Computed values

- NaAgGa2S4 (space group I-42m): mBJ (remark: doubtful) harmonic average of the effective mass of holes over crystal directions 1.571 m_0